We ran HSE06 on the (113̄) face of ordered ZnTe₀.₅Se₀.₅ [No. 8] (Zn₂TeSe termination above Zn₂TeSe, from the bulk band edges) and found that its ionization potential is 5.8 eV.
When the (001) face of InNdBaO₄ [No. 14] (O termination above In, from the bulk band edges) is calculated with HSE06 (remark: 4f levels left out), the ionization potential is 6.0 eV.
We ran HSE06 on the (100) surface of CaMnSn [P4/nmm] (ending in half a plane of CaMnSn over CaMnSn, from the bulk band edges) and found that its ionization potential is 3.9 eV.
We ran HSE06 on the (010) face of HgCs₃Cl₅ [No. 62] (Cs termination above Cl, from the bulk band edges) and found that its ionization potential is 5.8 eV.
When the (110) face of Al₂InN₃ [No. 36] (InAlN termination above N, from the bulk band edges) is calculated with HSE06, the ionization potential is 6.3 eV.
When the (100) face of sodium aluminum iodide (NaAlI₄) [No. 62] (2 I termination above Na, from the bulk band edges) is calculated with r²SCAN+rVV10, the ionization potential is 6.5 eV.
When the (311) surface of GaMo4Se8 [F-43m] (ending in Se over Se, Ga (out of GaMo) and 2 Mo, from the bulk band edges) is calculated with r²SCAN, the ionization potential is 5.3 eV.
We ran HSE06 on the (101̄) face of C₆H₆O₄ [No. 11] (O (out of CO₂) termination above O, H, CO (out of CO₂) and C₂H, from the bulk band edges) and found that its ionization potential is 8.5 eV.
We ran HSE06 on the (111) surface of antiperovskite Ca3PbO [Pm-3m] (ending in half a plane of O over Ca3Pb, from the bulk band edges) and found that its ionization potential is 3.6 eV.
When the (101̄2) face of AlMgAgF₆ [No. 163] (3 F termination above F, from the bulk band edges) is calculated with HSE06, the ionization potential is 8.2 eV.
We ran HSE06 on the (112̄0) face of nickel(II) stannate (NiSnO₃) [No. 161] (O termination above 2 O, from the bulk band edges) and found that its ionization potential is 8.3 eV.
We ran HSE06 on the (010) face of ordered GeSe₀.₇₅S₀.₂₅ [No. 31] (Ge₂SeS termination above Ge₂Se₂, from the bulk band edges) and found that its ionization potential is 4.7 eV.
When the (313̄) face of Al₃YN₄ [No. 8] (N termination above YAl₃N₂, from the bulk band edges) is calculated with HSE06, the ionization potential is 4.9 eV.
When the (011̄2) face of GaFeF₆ [No. 148] (a half layer of F termination above 2 F, FeGa, 2 F and 2 F, from the bulk band edges) is calculated with r²SCAN+U, the ionization potential is 10.8 eV.
When the (101̄0) face of NiBiTeO₆ [No. 163] (Ni (out of NiTe) termination above 2 O, 2 O, Te (out of NiTe) and Bi₂O₄, from the bulk band edges) is calculated with HSE06, the ionization potential is 7.3 eV.
When the (110) face of Fe₂Rb₈O₇ [No. 14] (Rb termination above O and Rb, from the bulk band edges) is calculated with HSE06, the ionization potential is 2.8 eV.
We ran r²SCAN on the (100) face of La₄N₂S₃ [No. 58] (a half layer of S termination above N, from the bulk band edges) and found that its ionization potential is 4.7 eV.
We ran HSE06 on the (101) face of lanthanum copper oxytelluride (LaCuOTe) [No. 129] (Te termination above CuO, from the bulk band edges) and found that its ionization potential is 4.9 eV.
When the (001) face of germanium disulphide (GeS₂) [No. 122] (a half layer of Ge termination above 2 S, from the bulk band edges) is calculated with HSE06, the ionization potential is 7.2 eV.
We ran r²SCAN on the (101) face of AlAg₂BO₄ [No. 82] (BO termination above O, from the bulk band edges) and found that its ionization potential is 7.0 eV.
We ran HSE06 on the (100) face of MgBF₅ [No. 15] (F termination above MgBF₃, from the bulk band edges) and found that its ionization potential is 11.0 eV.
When the (101̄) face of NbBaF₇ [No. 11] (F termination above 2 F, F, Nb, Ba and 2 F, from the bulk band edges) is calculated with r²SCAN, the ionization potential is 9.7 eV.
We ran HSE06 on the (101̄2) face of InLaTeO₆ [No. 163] (O termination above 2 O, from the bulk band edges) and found that its ionization potential is 8.1 eV.
We ran HSE06 on the (001) face of Cd₄Te₂SeS [No. 121] (a half layer of Cd termination above SeS, from the bulk band edges) and found that its ionization potential is 5.8 eV.
When the (001) face of Mn₅Ba₆O₁₆ [No. 64] (a half layer of O termination above Mn, from the bulk band edges) is calculated with HSE06, the ionization potential is 6.6 eV.
When the (110) face of BeZn₃Se₄ [No. 215] (ZnBeSe₂ termination above Se, from the bulk band edges) is calculated with r²SCAN, the ionization potential is 6.1 eV.
When the (10-14) surface of LiTaF6 [R-3] (ending in half a plane of F over half a plane of F and LiTaF2, from the bulk band edges) is calculated with HSE06, the ionization potential is 12.1 eV.
We ran r²SCAN+rVV10 on the (101) surface of SiTe2 [I-42d] (ending in half a plane of Te over Te and Si, from the bulk band edges) and found that its ionization potential is 5.6 eV.
We ran HSE06 on the (110) face of thoreaulite (Ta₂SnO₆) (a half layer of O termination above Ta, 2 O, Sn, O, O and O, from the bulk band edges) and found that its ionization potential is 6.1 eV.
When the (101̄0) face of trithallium phosphate (Tl₃PO₄) [No. 173] (Tl termination above O, from the bulk band edges) is calculated with r²SCAN, the ionization potential is 5.2 eV.
We ran r²SCAN on the (001) face of Tb₄N₂Se₃ [No. 12] (a half layer of Se termination above Tb, from the bulk band edges) (remark: 4f levels left out) and found that its ionization potential is 5.5 eV.
We ran HSE06 on the (101̄2) face of 4H-strontium manganese trioxide (a half layer of O termination above Mn, from the bulk band edges) and found that its ionization potential is 7.0 eV.